{"compound": "HfZrN", "space_group": "Cmmm", "system": "-1.6% biaxial strain in the (100) plane", "method": "PBEsol", "density of states at the Fermi level [states/eV per atom]": 0.467, "energy relative to the unstrained cell [meV/atom]": 11.44, "mean in-plane stress, positive in tension [GPa]": -7.494}
{"compound": "Ta3Pt3Ge2Si", "space_group": "P-6", "method": "LDA (VWN)", "density of states at the Fermi level [states/eV per atom]": 0.597}
{"compound": "bcc As", "system": "at 0.5 GPa", "method": "WC", "density of states at the Fermi level [states/eV per atom]": 0.512, "mean Fermi velocity [10⁵ m/s]": 14.75}
{"compound": "rock-salt TaC", "space_group": "Fm-3m", "system": "+1.5% uniaxial strain along [111]", "method": "PBEsol", "density of states at the Fermi level [states/eV per atom]": 0.322, "mean Fermi velocity [10⁵ m/s]": 9.500, "energy relative to the unstrained cell [meV/atom]": 3.210, "uniaxial stress, positive in tension [GPa]": 6.445}
{"compound": "ZnGeO3", "space_group": "Cm", "system": "on the lattice of ZnSnO3", "method": "r²SCAN", "density of states at the Fermi level [states/eV per atom]": 0.026}
{"compound": "TlInAsBr", "space_group": "Fmmm", "method": "PBEsol", "density of states at the Fermi level [states/eV per atom]": 0.225}
{"compound": "CoTe", "space_group": "P63/mmc", "system": "+0.75% biaxial strain in the (0001) plane", "method": "PBE+SOC", "density of states at the Fermi level [states/eV per atom]": 0.862}
{"compound": "ZrCl", "space_group": "P6_3mc", "method": "LDA", "density of states at the Fermi level [states/eV per atom]": 1.187, "mean Fermi velocity [10⁵ m/s]": 2.779, "energy relative to the R-3m structure [meV/atom]": 385.4}
{"compound": "TlAuNBi", "space_group": "R3m", "system": "at 3 GPa", "method": "PBE+D3(BJ)", "density of states at the Fermi level [states/eV per atom]": 0.656, "mean Fermi velocity [10⁵ m/s]": 6.703}
{"compound": "TaMoS2Se2", "space_group": "P3m1", "system": "at 3 GPa", "method": "LDA", "density of states at the Fermi level [states/eV per atom]": 0.504}
{"compound": "Mn2GaAlGe2", "space_group": "P4mm", "system": "-1.6% biaxial strain in the (110) plane", "method": "PBE", "density of states at the Fermi level [states/eV per atom]": 0.690, "spin polarisation near the Fermi level [%]": -69.67, "largest spin moment on one atom [μB]": 1.803}
{"compound": "Pb2CGe", "space_group": "R3m", "system": "+5.4% shear strain between [0001] and [1-100]", "method": "SCAN", "density of states at the Fermi level [states/eV per atom]": 0.236}
{"compound": "fluorite-type NiSi2", "method": "WC", "density of states at the Fermi level [states/eV per atom]": 0.294, "mean Fermi velocity [10⁵ m/s]": 6.690}
{"compound": "TiMoS4", "space_group": "P-6m2", "system": "at 2 GPa", "method": "LDA", "density of states at the Fermi level [states/eV per atom]": 0.300}
{"compound": "LaYPt4Ga4", "space_group": "P4mm", "method": "r²SCAN", "remark": "doubtful", "density of states at the Fermi level [states/eV per atom]": 0.576}
{"compound": "Ti2Se3Te", "space_group": "P3m1", "method": "LDA", "density of states at the Fermi level [states/eV per atom]": 0.489}
{"compound": "LiAg3", "space_group": "P6_3/mmc", "system": "+1% biaxial strain in the (0001) plane", "method": "MS2", "density of states at the Fermi level [states/eV per atom]": 0.312}
{"compound": "In2Ga2Sb3P", "space_group": "R3m", "system": "+2% biaxial strain in the (0001) plane, other dimensions held", "method": "PBE+D3", "density of states at the Fermi level [states/eV per atom]": 0.113, "energy relative to the unstrained cell [meV/atom]": 7.864, "mean in-plane stress, positive in tension [GPa]": 1.976}
{"compound": "NbW", "space_group": "I4_1/amd", "system": "-1% biaxial strain in the (110) plane", "method": "PBE", "density of states at the Fermi level [states/eV per atom]": 0.654, "energy relative to the unstrained cell [meV/atom]": 3.470, "mean in-plane stress, positive in tension [GPa]": -3.242}
{"compound": "CaCu5-type SrCu5", "space_group": "P6/mmm", "method": "r²SCAN", "remark": "doubtful", "density of states at the Fermi level [states/eV per atom]": 0.465}
{"compound": "Ta2MoCd", "space_group": "Fm-3m", "method": "r²SCAN", "remark": "doubtful", "density of states at the Fermi level [states/eV per atom]": 0.120}
{"compound": "CuCoPtNi", "space_group": "Pmmm", "system": "-1.5% biaxial strain in the (100) plane", "method": "LDA", "density of states at the Fermi level [states/eV per atom]": 1.358, "mean Fermi velocity [10⁵ m/s]": 2.657, "spin polarisation near the Fermi level [%]": -57.92, "largest spin moment on one atom [μB]": 1.574, "energy relative to the unstrained cell [meV/atom]": 4.234, "mean in-plane stress, positive in tension [GPa]": -4.270}
{"compound": "La2TiGaO6", "space_group": "P4/mmm", "method": "r²SCAN+D3(BJ)-ATM", "density of states at the Fermi level [states/eV per atom]": 0.271, "largest spin moment on one atom [μB]": 0.411}
{"compound": "CuZnH3", "space_group": "Pm-3m", "system": "at 6 GPa", "method": "PBE", "density of states at the Fermi level [states/eV per atom]": 0.217}
{"compound": "Mg3Au", "space_group": "P63/mmc", "method": "PBE", "remark": "doubtful: the k-mesh, or the interpolation on it, may be too coarse", "density of states at the Fermi level [states/eV per atom]": 0.265}
{"compound": "InCuSe", "space_group": "Cmme", "method": "PBE+U", "density of states at the Fermi level [states/eV per atom]": 0.216}
{"compound": "BaCaTiNbO6", "space_group": "P4mm", "system": "at 10 GPa", "method": "AM05", "density of states at the Fermi level [states/eV per atom]": 0.196}
{"compound": "Pd3Cd3Sb2", "space_group": "Pm", "system": "+3% biaxial strain in the (010) plane", "method": "SCAN", "density of states at the Fermi level [states/eV per atom]": 0.408}
{"compound": "Sn5Ga3", "space_group": "C2/m", "system": "on the lattice of In5Ga3", "method": "PBE", "density of states at the Fermi level [states/eV per atom]": 0.485}
{"compound": "TaZnB4", "space_group": "Pmmm", "system": "on the lattice of TaAlB4", "method": "r²SCAN+SOC", "density of states at the Fermi level [states/eV per atom]": 0.166}
{"compound": "MnCo", "space_group": "P4/mmm", "system": "-1% biaxial strain in the (110) plane", "method": "LDA (VWN)", "density of states at the Fermi level [states/eV per atom]": 1.362, "mean Fermi velocity [10⁵ m/s]": 3.110, "spin polarisation near the Fermi level [%]": 5.84, "largest spin moment on one atom [μB]": 0.492}
{"compound": "CaCu5", "space_group": "P6/mmm", "system": "on the lattice of YCu5", "method": "PBEsol", "density of states at the Fermi level [states/eV per atom]": 0.425}